CaAlGa3O7 (P1), -1% uniaxial strain along [010] by HSE06 -> volume 13.3 Å³ per atom